First-principles data

crystal; space group; system; method; result
MgNiO2; R-3m; -; GGA-PBEsol; "cell parameter a 2.979 Å; unit cell dimension c 14.19 Å; density ρ 5.255 g/cm³; mean nearest-neighbour (NN) spacing 2.087 Å"
ordered Ba₀.₅Sr₀.₅Cd₂Si₂; Cm, No. 8; (001) plane strained biaxially by +2%; GGA-PBEsol; "cell parameter a 12.43 Å; lattice parameter b 4.627 Å; unit cell dimension c 8.847 Å; density ρ 5.611 g/cm³; mean nearest-neighbour (NN) spacing 2.754 Å; shortest Si–X distance (X in the first shell) 2.481 Å"
LaLuIn₂O₆; R32, No. 155; -; GGA-PBEsol; "cell parameter a 5.793 Å; unit cell dimension c 13.86 Å; density ρ 7.908 g/cm³; mean nearest-neighbour (NN) spacing 2.148 Å"
kesterite-type Cu₂MgSnS₄; -; (001) plane strained biaxially by +1%; GGA-PBE; "cell parameter a 5.564 Å; unit cell dimension c 11.01 Å; density ρ 3.881 g/cm³; mean nearest-neighbour (NN) spacing 2.365 Å; shortest Mg–X distance (X in the first shell) 2.467 Å; longest center-to-vertex distance in the Mg coordination polyhedron 2.467 Å"